compound	system	method	remark	quadrupole coupling C_Q of ¹⁷O [MHz]
low-density a-InGaZnO$_4$ (ρ = 5.24 g/cm³)	O atom (bonded to 1 Ga and 3 Zn; to 1 Ga and 2 Zn without the defect; 2.58 Å from the defect) at an O vacancy holding two H (charge 0; as two H on metals; the missing O was bonded to 2 In and 2 Zn; nearest metals In at 1.9 Å, In at 2.2 Å, Zn at 2.3 Å, Zn at 2.3 Å and Ga at 3.4 Å)	LAK on r2SCAN geometries	such values missed their lab check; a learned potential made the glass	3.56